DFT results

* (010) wurtzite-stannite Cu₂MnSiSe₄ surface: r²SCAN ionization potential 5.2 eV
* (100) BiInTe surface (space group P2₁/m): r2SCAN+rVV10 ionization potential 5.0 eV
* (0001) NaCaCl₃ surface (space group R3̄): r2SCAN+rVV10 ionization potential 7.6 eV
* (112̄) CaCrF₅ surface (space group C2/c): r²SCAN ionization potential 6.2 eV
* (011) InOF surface (space group Fddd): r²SCAN ionization potential 7.3 eV
* (210) CaY₂BeO₅ surface (space group Pna2₁): r²SCAN ionization potential 5.6 eV
* AgHg2GaSe4 (space group I-42m), (001) surface: r2SCAN+rVV10 ionization potential 5.5 eV
* K2LiMnH6 (space group P-3m1), (10-10) surface: r²SCAN ionization potential 1.9 eV
* (010) ZnSnAsP surface (space group Cc): r2SCAN+rVV10 ionization potential 5.2 eV
* (111) CaF2-type UN₂ surface: r²SCAN ionization potential 5.6 eV
* (100) PON₉ surface (space group P2₁/c): r2SCAN+rVV10 ionization potential 7.5 eV
* (213̄1) TeO₃ surface (space group R3̄c): r²SCAN ionization potential 6.3 eV